Computed values

We ran WC on intermetallic RuCoPtAl [F-43m, #216] and found that its computed band gap is 0.00 eV.

When Sn7S2Se2Te3 [R-3m] (+2.4% biaxial strain in the (0001) plane) is calculated with r²SCAN, the volume is 29.1 Å³ per atom.

When dry ice (carbon dioxide) is calculated with LDA (remark: doubtful: it includes the strain energy of another functional's geometry), the energy of formation is -1.42 eV per atom.

When intermetallic Mg3Y4Ag [P4/mmm, #123] (under biaxial strain of -0.5% in the (110) plane) is calculated with PBEsol, the computed band gap is 0.00 eV.

We ran HSE06+D3 on SbAlCl6 [C2/m, #12] (under biaxial strain of +0.5% in the (010) plane) and found that its volume is 32.4 Å³ per atom.

We ran r²SCAN on In3Ga3PSb5 [Pm, #6] (+1.6% uniaxial strain parallel to [001]) and found that its lattice constant a is 7.615 Å, its lattice constant b is 4.393 Å, its lattice constant c is 10.99 Å, its density is 5.391 g/cm³, its mean distance to the nearest neighbour is 2.637 Å and its shortest distance from Ga to its first shell of neighbours is 2.623 Å.

We ran PET-OMat-S (machine-learned potential) on a nanosheet of NbS2 (niobium disulphide) (-1% in-plane uniaxial strain perpendicular to the shortest lattice vector) and found that its energy relative to the unstrained cell is 0.649 meV/atom and its uniaxial stress, positive in tension is -0.693 N/m.

We ran PBEsol on Mn3B4 (manganese boride) [Immm, #71] (under biaxial strain of -2.4% in the (100) plane, other dimensions fixed) and found that its net moment is 0.56 μB per atom.

We ran PBEsol on Sr2FeCuO4 (strontium iron copper oxide) [C2/m, #12] and found that its volume is 14.8 Å³ per atom.

We ran r²SCAN on TiOF2 (titanium oxydifluoride) [P4/mmm, #123] (remark: doubtful: two programs disagree under PBEsol) and found that its elastic constant C33 is 535.7 GPa.

When C4H9N [P21/c] (+6.75% shear strain between [100] and [010]) is calculated with HSE06+D3 (remark: doubtful: the cell may not be fully relaxed), the computed smallest direct gap is 5.596 eV and the hole mass (harmonic mean over directions) is 3.320 m_e.

When NaBiSTe [R3m, #160] is calculated with r²SCAN, the mean electron mass is 0.20 electron masses.

We ran B1WC on stannite-type Cu2CdGeTe4 (+2% strain along the [001] axis, no transverse cell relaxation) and found that its computed smallest direct gap is 0.583 eV.

When C8H4N2 [P21/c] is calculated with DD-RSH-CAM, the computed band gap is 5.94 eV.

When CdPb3SSe3 [Immm] (Imm2 order with 42% unlike pairs) is calculated with LDA (VWN) (remark: doubtful: it includes the strain energy of another functional's geometry), the energy relative to the Amm2 order is -0.588 meV/atom.

When Ni2CuIn5 [Imm2] is calculated with HSE03, the volume is 20.1 Å³ per atom.